First-principles data

Formula & Symmetry & Method & Volume per atom [Å3/atom] \\
\hline
Ti4NbC4N & Imm2 & DFT-r2SCAN & 10.2 \\
hexagonal Sc$_2$GaC & P6$_3$/mmc & r²SCAN+rVV10 & 17.1 \\